First-principles data

According to DFT (PBEsol), the band of the torsion of OH bonded to Si (mixed with the bend of OH bonded to Si; one mode per cell) at the reacting site after the step O-HfI3* + NH3 → O-HfI2(NH2)* + HI (earlier: HfI4 binds at O-H and loses I as HI) on α-cristobalite SiO2(101) with 4.9 single silanols per nm² (1.6 nm² cell) (remark: not checked against measurements; another conformer than in r2SCAN+rVV10; the product may have lower forms) has an out-of-plane IR intensity per cell of 0.5 km/mol.